Simulation summary

Q: What does PBEsol ΔSCF on r2SCAN+rVV10 geometries give for a Br atom (bonded to 3 Mo of the surface) of reacted HBr (split into Br (on Mo) and H (on Mo)) on Mo(110)-(2×1) with 0.5 ML of O in threefold hollow sites (areal coverage of 0.89 per square nanometer) (remark: not checked against measurements; other products may be lower)?
A: The Br 3d5/2 core-electron binding energy shift (ΔCEBE) relative to Br bound to H in an isolated HBr molecule once the adsorbate-free substrate's work function is added is -2.97 eV.

Task: estimate the r2SCAN ΔSCF on r2SCAN+rVV10 geometries result for a Br atom (bonded to Zr; accepting 2 H bonds from O; one of 4 alike) of intact adsorbed ZrBr4 on hydroxylated α-Al2O3(0001), with 15.3 bridging OH per nm² (coverage 0.73 per nm²) (remark: not checked against measurements).
Answer: Br 3d5/2 BE shift (reference: Br attached to Zr in ZrBr4 vapor) -3.69 eV, Br 3d5/2 CLS in the initial-state approximation, relative to Br bonded to Zr in isolated ZrBr4 molecules -2.81 eV and screening contribution to the Br 3d5/2 binding energy shift with respect to Br bound to Zr in gaseous ZrBr4 -0.88 eV